Calculated properties

Calculations on a Mo2TcC(10-17) slab (R-3m) with r²SCAN yield a work function of 4.2 eV.